First-principles data

| Formula | Space group | System | Functional | Remark | Result |
|---|---|---|---|---|---|
| monoclinic Ge3C | C2/m | - | r2SCAN | - | min. Ge–1NN distance 2.032 angstrom; distance from Ge to its farthest first-shell neighbor 2.138 angstrom |
| orthorhombic Nb2O5 (niobia) | Pmmn | - | r2SCAN | - | directionally averaged hole effective mass (harmonic mean) 2.139 m0 |
| cubic Pd7Li | Fm-3m | - | PBEsol | - | incompressibility 177 GPa |
| AgCd2AlTe4 | Amm2 | - | SCAN | doubtful: it includes the strain energy of another functional's geometry | ΔE relative to the Pmm2 configuration -15.32 meV per atom |
| triclinic BiPF10 | P-1 | - | PBE+D3(BJ) | - | formation energy -2.11 eV/atom |
| orthorhombic NiCo3Fe4 | Cmmm | +1.5% axial strain along [010] at fixed cross-section | r2SCAN | - | net spin moment 2.30 Bohr magnetons per atom |
| monoclinic ordered ZnSe0.4Te0.6 | Cm | - | PET-OMAD-S (machine-learned potential) | - | incompressibility 53 GPa |
| Sn3C2Ge | P63mc | - | PBEsol | - | volume 19.6 Å³/atom |